Computed values

compound  space group  theory  incompressibility [GPa]
monoclinic CaAuZn11  C2/m  r2SCAN meta-GGA  86
rhombohedral Ca4NiO6  R-3c  r²SCAN+U  125